Calculated properties

* low-cristobalite SiO$_2$(101) carrying 4.9 single silanol (≡Si–OH) sites per nm², etch step (*O)HfF3 + HF(g) + H2O(g) → *OH + HfF4(g) + H2O(g) (HF breaking the last Hf-O back bond, with H2O as the proton's relay; once the site has reacted with 2 HF; Hf in place of the reacting Si atom; the site also has a dative bond to *OH), 1.63 nm² cell: r²SCAN+rVV10 (remark: the reference surface relaxed to a lower form; the saddle covers only a later part of the step) zero-point correction to the activation barrier (from the start of the path) -0.02 eV, change in zero-point energy from the separated reactants to the transition state 0.18 eV
* H/Ge(110) surface, H-covered everywhere but the reaction site, reaction Sb(CH3)3(g) → Sb(CH3)2* + CH3* (dissociative adsorption) at two bonded surface atoms (bare Ge and bare Ge), 1.36 nm² cell: r²SCAN+rVV10 difference in zero-point energy between the transition state and the adsorbed state -0.04 eV, ZPE correction to the apparent activation barrier, measured from the separated reactants -0.01 eV, ZPE correction to the adsorption energy of the unreacted adsorbed state 0.03 eV, zero-point correction to ΔE$_{rxn}$, from the separated reactants to the product 0.02 eV
* otherwise H-covered Si(001)-2×1, with its top three layers of Ge, reaction Cl* + H* → HCl(g) (recombinative desorption) at neighbouring atoms of two dimers in one row (Ge-Cl and Ge-H), 2.36 nm² cell: r²SCAN+rVV10 (remark: the saddle may be that of another motion) E$_{ZPE}$(TS) − E$_{ZPE}$(initial state) -0.07 eV
* fluorinated monoclinic HfO2(-111), with 18.3 F per nm², ligand transfer F* + BCl3 → Cl* + BFCl2, which hands Cl to a top Hf atom (originally bonded to 5 F and 3 O; already with 1 Cl in place of as many F), 1.31 nm² cell: r²SCAN+rVV10 (remark: the starting surface has a lower form; the surface is metastable, as it has a lower form) ZPVE correction to the activation barrier from the adsorbed state 0.00 eV, zero-point vibrational energy correction to the TS energy, with separated reactants as the zero of energy 0.01 eV, ZPE correction to the adsorption energy before reaction 0.02 eV
* (111) surface of silicon with one H atop every top-layer Si atom, etch step (*Si)3SiBr + Br(g) → (*Si)2SiBr2 + *Si• (Br• breaking the Si-Si back bond), 1.15 nm² cell: r²SCAN+rVV10 (remark: its electronic state is in doubt; the etchant has already bound at the start; the saddle may be that of another motion) zero-point energy correction to the activation barrier, measured from the initial state of the path -0.04 eV
* otherwise H-covered 4H-SiC(000-1), reaction SiH3Cl(g) → SiH3* + Cl* (dissociative adsorption) at two neighbouring top atoms (bare C and bare C), 0.98 nm² cell: r²SCAN+rVV10 (remark: its electronic state is in doubt) difference in zero-point energy between the transition state and the adsorbed state -0.05 eV, ZPE correction to the apparent activation barrier, measured from the separated reactants -0.03 eV
* clean α-Al$_2$O$_3$(0001), etch step CH3Cl(g) → CH3 (on 1 O) + Cl (on 1 Al) (CH3Cl breaking its C-Cl bond), 1.37 nm² cell: r²SCAN+rVV10 ZPVE correction to the activation barrier from the adsorbed state -0.02 eV, zero-point vibrational energy correction to the TS energy, with separated reactants as the zero of energy 0.03 eV, ZPE correction to the adsorption energy before reaction 0.05 eV, change in zero-point energy from the separated reactants to the product 0.09 eV
* otherwise bare Si(001)-(2×1), reaction H* + H* → H2(g) (recombinative desorption) at the two atoms of one dimer (Si-H and Sn-H), 2.36 nm² cell: r²SCAN+rVV10 (remark: the surface rearranged as it relaxed) E$_{ZPE}$(TS) − E$_{ZPE}$(initial state) -0.07 eV, zero-point energy correction to the reaction energy to the separated products -0.13 eV
* clean AlN(0001)-2×2 with Al adatoms, reaction GeH4(g) → GeH3* + H* (dissociative adsorption; GeH3 goes to the Al rest atom and H to the Al adatom) at an adatom and the nearest rest atom (bare Al and bare Al), 1.00 nm² cell: r²SCAN+rVV10 difference in zero-point energy between the transition state and the adsorbed state -0.04 eV, ZPE correction to the apparent activation barrier, measured from the separated reactants -0.02 eV, ZPE correction to the adsorption energy of the unreacted adsorbed state 0.03 eV
* 5-coordinate surface site on α-AlF$_3$(01$\bar{1}$2), ligand transfer F* + SiCl4 → Cl* + SiFCl3, which hands Cl to a top Al atom (originally bonded to 5 F), 1.92 nm² cell: r²SCAN+rVV10 ZPVE correction to the activation barrier from the adsorbed state 0.00 eV, zero-point vibrational energy correction to the TS energy, with separated reactants as the zero of energy 0.02 eV, ZPE correction to the adsorption energy before reaction 0.02 eV